| Compound | Space group | Case | Theory | Result |
|---|---|---|---|---|
| TaTcFeRu | F-43m | - | r2SCAN | mass per unit volume 12.38 g/cm^3; atomisation energy per atom 6.50 eV atom⁻¹; DOS at EF 0.795 per eV per atom |
| orthorhombic HfRaS3 | Pnma, no. 62 | - | HSE06 | calculated Eg (direct) 1.81 eV |
| trigonal Br6SbY | P312, no. 149 | - | HSE06+D3 | magnetic moment per atom 0.00 μB/atom |
| 3R-CuO2Rh | - | temperature: 300, mass of: O, mass: 32.0 | Boltzmann equation in r2SCAN, with O's mass set to 32 | relative coherence contribution to the lattice thermal conductivity at 300 K (BTE, r2SCAN, one element's mass changed) 0.0 %; r2SCAN BTE 4ph share of heat-carrying phonon scattering at T = 300 K with mass substitution on one element 16 %; mean free path above which phonons carry half of the heat at 300 K (Boltzmann transport equation, r²SCAN, altered mass for one element) 84.2 nm |
| Ag2TaNbO6 | R3 | - | r2SCAN | electronic part of the relative permittivity (εel) 6.04; lowest optical phonon frequency 66 cm^-1; max. Gamma-point phonon frequency (incl. LO/TO splitting) 908 cm^-1; maximum principal refractive index n_max 2.48; maximum principal-axis Born charge Z* for Ta 8.42 e |
| trigonal C2S2Ta3 | P-3m1, no. 164 | - | r2SCAN | mass per unit volume 9.50 g/cm^3; atomisation energy per atom 7.34 eV atom⁻¹; DOS at EF 0.378 per eV per atom |
| orthorhombic K2NbO6V | Imm2, no. 44 | - | r2SCAN | mass per unit volume 4.14 g/cm^3; atomisation energy per atom 5.58 eV atom⁻¹ |
| chalcopyrite ZnGeP2 | I-42d | - | r2SCAN | larger of the average electron and hole effective masses 0.41 mₑ |
| orthorhombic BaIn | Cmcm, no. 63 | - | r2SCAN | magnetic moment per atom 0.00 μB/atom |
| rhombohedral P2PaS6 | R-3, no. 148 | - | time-dependent LDA | energy loss at the strongest EEL peak by time-dependent density functional theory 19.4 eV |
| hexagonal lanthanum aluminum germanide (LaAlGe) | P63/mmc, no. 194 | - | r2SCAN | magnetic moment per atom 0.00 μB/atom |
| cubic Al8Au3Pt | Pm-3m, no. 221 | - | r2SCAN | lowest plasma energy Ep over electric-field directions 7.45 eV; solar absorptivity of a planar surface 23 %; quasi-static Q_LSPR (−ε1/ε2) at 633 nm 4.17; reflectance at 633 nm 88 %; light transmittance τv of a layer of thickness 10 nm under daylight illumination 72 %; reflectance contrast between polarisations at 633 nm 0 points |
| CuTlGa3 | P4/nmm | - | linear response in r2SCAN | total EPC strength 0.98 |
| monoclinic Cl4NaNbO | C2, no. 5 | - | GW (G0W0@r2SCAN) | calculated VBM–CBM gap 4.72 eV |
| orthorhombic GaNd3O6 | Cmc21, no. 36 | - | r2SCAN | ΔEf -3.29 eV atom⁻¹ |
| orthorhombic B4ScTc | Cmmm, no. 65 | - | r2SCAN | magnetic moment per atom 0.00 μB/atom |